Calculations on an ordered monolayer of the alcohol C8H18O (R-OH → RO* + H*, R = octyl, H* on a surface anion) on clean (100) facet of MgO (4.55 molecules per square nanometre, with 2 in the computational cell) with rev-vdW-DF2 (remark: not checked against measurements; protons moved, so the layer isn't quite the equation's product) yield a per-molecule reaction energy ΔE_r (from the uncoated surface and gaseous reactant, ΔE_r < 0 favorable) of -1.37 eV and an area-normalized reaction energy with respect to the uncoated substrate and the vapor (negative values favorable) of -6.2 eV/nm².
Calculations on the reaction O-Y(MeCp)2* + H2O → O-Y(MeCp)(OH)* + MeCpH (co-reactant's ligand exchange; following O-H* + Y(MeCp)3 → O-Y(MeCp)2* + MeCpH; the grafted Y is bonded to one O and one OH of the surface) on hydroxylated bixbyite Y2O3(111), with 3.1 bridging OH per nm² (1.94 nm² cell) with r2SCAN+rVV10 (remark: this method missed its lab check on barriers; the barrier may be largely the molecule's release from another site) yield a forward reaction barrier from the adsorbed state of 1.06 eV, a transition-state energy relative to the separated reactants of -0.02 eV and a reverse activation barrier measured from the adsorbed final state of 0.24 eV.
With harmonic transition-state theory on optB88-vdW//rev-vdW-DF2, we obtain for the reaction SiH3CH3* → CH3* + SiH3* on Co/Si-terminated CoSi(100) precovered with 1.3 iPr-amd per nm² (1.56 nm² cell, iPr-amd: N,N'-diisopropylacetamidinate) (remark: the same calculation in rev-vdW-DF2 missed its lab check on clean surfaces' barriers; the barrier may be too high, as the path starts above the reactants' lowest state) a common logarithm of the rate constant of the back reaction in s⁻¹ per site, at 300 °C and unit coverages of 2.6 and a log10(s_r) at 300 °C, with s_r the reactive sticking coefficient without blocking by the layer of -4.6.
Calculations on solid Gd(bipy)(S2CNEt2)3 (molecular crystal, space group P21/c, Z = 4 in the primitive cell) with rev-vdW-DF2 yield a d_avg(Gd–S) of 2.847 Å, a d_avg(Gd–N) of 2.562 Å, a closest intermolecular S···H contact of 2.65 Å, a closest intermolecular C···H contact of 2.66 Å and a minimum intermolecular H–H distance of 2.14 Å.
Calculations on Ga on In's site next to Mg on In's site in bixbyite In2O3 [Ia-3] (charge 0, spin 1/2, on the In site with 6 O at a mean 2.18 Å and the In site with 6 O at a mean 2.19 Å, about C1 symmetry, nucleus: In with 6 O at 2.13 to 2.29 Å, 4.7 Å from the atom with the most spin) with r2SCAN on HSE06 geometries (remark: a lower, rearranged state exists) yield a quadrupolar coupling constant C_Q of ¹¹⁵In of -83.3 MHz and a Voronoi spin population of the atom of 0.001 electrons.
Calculations on adsorbed Al(CH3)2Cl splitting into adsorbed Al(CH3)Cl and adsorbed CH3 on the Al-terminated (100) facet of RuAl, precovered with 1.9 PF3 nm⁻² (A = 1.07 nm²) with harmonic transition-state theory on RPBE//rev-vdW-DF2 (remark: an adsorbed state may be short-lived; the surface itself rearranges; may be too fast, as any rise to the separated fragments isn't counted) yield a base-10 logarithm of the forward reaction rate constant in s⁻¹ at 200 °C of 6.6, a base-10 logarithm of the forward reaction rate constant in s⁻¹ at 300 °C of 7.8 and a base-10 logarithm of the forward reaction rate constant in s⁻¹ at 400 °C of 8.7.
With HSE06 ΔSCF on r2SCAN+rVV10 geometries, we obtain for a C atom (in C6H16NSi; bonded to 3 H and C; one of 2 alike) of the adsorbed product of the step O-H* + SiMe3(NEt2) → O-SiMe2(NEt2)* + CH4 on (101) face of alpha-cristobalite SiO2 carrying 4.9 hydroxyls per square nanometre as single silanols (surface concentration Γ = 0.61 nm⁻²) (remark: not checked against measurements; the product may have lower forms) a core-level C 1s binding-energy shift (relative to C bonded to 3 H and C in gaseous SiMe3(NEt2)) of 0.11 eV.
Calculations on solute Ca atoms in dititanium nitride [P42/mnm] (rich limits from the elemental reference phases or the onset of spontaneous vacancy formation, neglecting secondary compound phases) with RPBE on r2SCAN geometries (remark: the same calculation in r2SCAN missed its lab check) yield an activation energy for Ti-vacancy-mediated diffusion at equilibrium under Ti-rich conditions, referenced to the most stable site of 5.40 eV and a Q (V_Ti mechanism, equilibrium, N-rich, from the most stable site) of 3.62 eV.
With r2SCAN, we obtain for an O atom (bonded to 1 In, 1 Ga and 1 Zn; 3.37 Å from the defect) at interstitial H (charge -1; as a hydroxyl; nearest metals Ga at 2.3 Å, Ga at 2.3 Å, Zn at 2.8 Å, Zn at 3.0 Å and In at 3.0 Å) in a-In–Ga–Zn–O with cation ratio In:Ga:Zn = 1:2:1 (remark: such values missed their lab check; a learned potential made the glass; metals trap two of the electrons, and in HSE06 such forms are almost never as stable as charge +1; includes a lasting rearrangement of the glass) a C_Q(¹⁷O) of 5.58 MHz and an asymmetry parameter η of the electric field gradient tensor of 0.47.
Calculations on N adatom on a bare Ni(100) slab (at an adsorbate coverage of 1.04 per square nanometre) with RPBE yield a shortest interfacial N-Ni bond, adsorbate N to substrate Ni of 1.85 Å.
With PBEsol ΔSCF on r2SCAN+rVV10 geometries, we obtain for a surface Al atom (bonded to 8 Al, and to O of the adsorbate; level with the adsorbate-free surface's top heavy atom; one of 2 alike) beside the adsorbed product of the step OMe* → H2C=O* + H* (earlier: OMe is adsorbed alone) on bare Al(111) (coverage 0.91 per nm²) (remark: its lab check passed, but had no case like this; the product may have lower forms) an Al 2p3/2 binding energy (referenced to the Fermi level, calibrated to one measured line) of 73.12 eV and a ΔBE(Al 2p3/2) vs. the substrate peak of 0.48 eV.
With DD-RSH-CAM, we obtain for Br substituting for As in ordered AlSb0.5As0.5 [P-4m2] (alloy with an ordered atomic arrangement) (remark: spin-orbit coupling matters here, and is left out; a less sure level; may be too deep) a (+2/+1) CTL above the VBM of 1.13 eV and a (+2/+1) CTL below the CBM of 0.30 eV.